DFT results

compound; system; theory; remark; result
uncovered (111) face of platinum; "surface Pt atom (bonded to 9 Pt, and to N of the adsorbate; 0.1 Å above the adsorbate-free surface's top heavy atom) beside reacted N2O (split into N2 (on Pt) and O (on Pt)), at a coverage of 0.94/nm²"; r²SCAN on r²SCAN+rVV10 geometries; other products may be lower; "ground-state Bader charge of Pt 0.15 e; Pt Bader charge (core-hole state, incl. hole charge) 0.18 e"
gas-phase reaction CH3CH2N(CH3)CH3 → CH3CH2NCH3 + CH3; -; RPBE//PBE0-D3(BJ); not checked against measurements; molar reaction enthalpy at 298 K 270.7 kJ mol⁻¹